First-principles data

Al at the coincidence interface of Cu(111) with two sheets of 2H-MoS2 (substituting on the most open Cu site, one solute atom per 1.04 nm², matched at 19:12 surface cells, rotated by 6.6°, MoS2 strained by -0.2% and -0.2%) was studied in r²SCAN+rVV10 (remark: not checked against measurements; an idealized interface, with no sites tried inside the MoS2), where its segregation energy from substitutional solution in bulk copper (negative when the solute is bound) equals 0.45 eV.
Within LAK on r²SCAN geometries, an In atom (bonded to 5 O at 2.08 to 2.28 Å) in a-InZnO (In:Zn = 1:5) (defect-free, quenched sample 3) (remark: such values missed their lab check, which had only other elements; a learned potential made the glass) is found to have a quadrupole coupling constant C_Q of ¹¹⁵In of 347 MHz.